Simulation summary

[rMS-RPBEl] CaNiSi2 (11-20) surface (P63/mmc), 3.8 Å film (remark: doubtful: it includes the strain energy of another functional's geometry): surface energy σ = 1.14 J m-2
[PBEsol] Ta4Cr2C3 (P3m1), neutral interstitial Cr (Cr(i)), 36-atom cell, from the pure elements: E_f = 3.90 eV
[HISS] germanium monoxide (Pmn21): calculated smallest direct gap = 2.916 eV
[HSE06] Co5Pt3Pd2 (P4/mmm), Au at the Co position (Au(Co)) (next to 4 Co, 4 Pd and 4 Pt), 20% Au: DOS near EF (about ±0.4 eV) = 0.382 states/eV per atom, spin polarization around the Fermi energy = -41.82 %, M_tot per cell = 10.4 Bohr magnetons, largest on-site spin moment = 2.464 Bohr magnetons
[r2SCAN] Sc8As3Te4S (R-3m), neutral As vacancy (V(As)), 32-atom cell: DOS near EF (about ±0.4 eV) = 0.528 states/eV per atom
[HSE06] Sc2Mn3Zn3Cd (Cm) (remark: doubtful: the cell isn't fully relaxed): calculated Eg = 0.00 eV
[PBEsol+DMFT] Fe7Ir (P4/mmm), Ni substituting for Ir, 1 in 4: maximum long-time d-shell magnetic moment in the paramagnetic phase = 2.004 Bohr magnetons, largest instantaneous d-shell moment m_inst = 2.449 Bohr magnetons
[PBEsol] Mn3Co4Pt (P4mm), neutral Pt vacancy (V(Pt)), 32-atom cell, from the pure elements (remark: doubtful): E_f = 2.86 eV
[HSE06] FrNa2LiCu2P2 (C2/m) (remark: doubtful: the cell and its end members may not have kept one structure): ΔE_mix vs. R-3m FrNa2Cu3P2 and R-3m FrNa2Li3P2 = -20.30 meV/atom
[r2SCAN] FeCoNi (110) surface (P4/mmm), 6.9 Å film: net magnetization = 1.84 μB per atom
[PBEsol+D3(BJ)] Cd4HgS4Se (010) surface (Imm2), 6.3 Å film: calculated Eg = 1.52 eV
[HISS] YCu4Zn2 (101) surface (I4/mmm), 3.9 Å film (remark: doubtful: it includes the strain energy of another functional's geometry): surface energy σ = 1.45 J m-2
[HSE06] FeCoP4 (P2/m): DOS near EF (about ±0.4 eV) = 0.061 states/eV per atom, spin polarization around the Fermi energy = 98.24 %, largest on-site spin moment = 0.671 Bohr magnetons
[r2SCAN] HfPd2In (110) surface (P4/mmm), 9.5 Å film: surface energy σ = 1.17 J m-2
[HSE06] Rh2Sb (Pnma), neutral Sb on the Rh site (Sb(Rh)) (site 2 of 2), 24-atom cell: DOS near EF (about ±0.4 eV) = 0.346 states/eV per atom
[LDA] Pd2AuBi, (110)-oriented film, about 9 Å thick, with Cu for the outermost Au: workfunction = 4.67 eV
[HSE12s] Sr3Ti2AlO9 (P-3m1), neutral Ti vacancy (V(Ti)), 45-atom cell: DOS near EF (about ±0.4 eV) = 0.458 states/eV per atom
[HSE06] PbSnS2 (P3m1): calculated widest DOS gap near the Fermi level EF = 0.370 eV, calculated HOMO-LUMO energy gap ΔEHL = 0.370 eV; vs observed: PbSnS2 (Pnma): optical gap 1.05 eV
[WC] NaCl-type indium monotelluride, Sb at the In position (Sb(In)), 12.5% Sb (remark: doubtful: the k-mesh, or the interpolation on it, may be too coarse): DOS near EF (about ±0.4 eV) = 0.459 states/eV per atom
[HISS] Mg2Cd3S3Se2 (100) surface (Imm2), 6.2 Å film: calculated smallest direct gap = 3.044 eV
[r2SCAN] Rh3Sn7 (Im-3m), neutral Sn vacancy (V(Sn)) (7-fold site), 40-atom cell: average outward displacement of the defect's nearest neighbors = -0.139 Å, largest host-atom relaxation distance = 0.445 Å
[r2SCAN] ordered Hg0.25Zn0.75Se (Cm): ΔHf = -0.68 eV/atom
[PBEsol] Sc5Sb4S (I4/mmm): DOS near EF (about ±0.2 eV) = 0.275 states/eV per atom
[HSE06] LaNi2Ga, (10-10)-oriented film, about 11 Å thick (on the ordered crystal's own axes), with Y for the outermost La: calculated Eg = 0.00 eV